Computed values

With DFT (r2SCAN), we obtain for the point defect Al_Cd (site 4 of 6) in Cd₆STe₅ [P3m1] (1/18 substitution) a substitution energy E_sub of 1.06 eV.
With DFT (r2SCAN), we obtain for the point defect Sb_P in magnesium platinum phosphide (MgPt₅P) [P4/mmm] (1/4 substitution) a substitution energy E_sub of 1.56 eV.
With DFT (r2SCAN), we obtain for the point defect Zn_Ge (6-fold site) in tantalum germanide (Ta₁₀Ge₇) [P-31m] (1/14 substitution) a substitution energy E_sub of 0.68 eV.
Calculations on the point defect Se_Te (site 1 of 2) in scandium bismuth telluride (Sc₅BiTe₄) [C2/m] (1/12 substitution) with hybrid DFT (HSE06) yield a substitution energy E_sub of -1.28 eV.
With r²SCAN+rVV10, we obtain for the point defect Pb_Ge in GeCu₂O₄ [C2/c] (1/4 substitution) (remark: doubtful: it includes the strain energy of another functional's geometry) a substitution energy E_sub of 2.88 eV.
Calculations on the point defect Al_Mg in MgLaNO [Pmc2₁] (1/8 substitution) with DFT (r2SCAN) yield a substitution energy E_sub of -0.26 eV.
With mBEEF, we obtain for Cd substituting for Ga in Y2GaSnGe [P21/m] (1 in 6) (remark: doubtful: it includes the strain energy of another functional's geometry) a substitution energy E_sub of 0.94 eV.
With rMS-RPBEl, we obtain for the point defect Si_P (site 5 of 5) in Al₆P₅Sb [P3m1] (1/15 substitution) a substitution energy E_sub of 1.87 eV.
Calculations on the point defect Au_Cd (site 1 of 3) in ordered Cd₀.₇₅Zn₀.₂₅S₀.₂₅Se₀.₇₅ [Pm] (1/12 substitution) with DFT (PBEsol) yield a substitution energy E_sub of 2.00 eV.
Calculations on the point defect Cu_Zn in V₂Ir₃Zn intermetallic [P4/mmm] (1/4 substitution) with MS0 (remark: doubtful: it includes the strain energy of another functional's geometry) yield a substitution energy E_sub of 0.64 eV.
Calculations on the point defect Pd_Pt (5-fold site) in LaPt₂Ga intermetallic [Pnma] (1/16 substitution) with DFT (PBEsol) yield a substitution energy E_sub of 0.29 eV.
With r²SCAN-L, we obtain for the point defect Hg_Zn in CaScZn₄ intermetallic [F-43m] (1/16 substitution) (remark: doubtful: it includes the strain energy of another functional's geometry) a substitution energy E_sub of 0.30 eV.
With SG4, we obtain for Cd substituting for Ag (next to 2 Ag, 4 Cu, 2 In and 3 Sn) in Ag3Cu2InSn2 [Pm] (1 in 12) (remark: doubtful: it includes the strain energy of another functional's geometry) a substitution energy E_sub of 0.26 eV.
Calculations on Sb substituting for S (site 7 of 8) in TiSn3S8 [P3m1] (1 in 24) with r²SCAN+rVV10 yield a substitution energy E_sub of 2.44 eV.
With DFT (PBEsol), we obtain for Pt substituting for Ni in Ca4NiO6 [R-3c] (1 in 4) a substitution energy E_sub of 0.39 eV.
With DFT (r2SCAN), we obtain for the point defect Mg_In in ordered In₀.₂₅Ga₀.₇₅P [Amm2] (1/4 substitution) a substitution energy E_sub of 0.33 eV.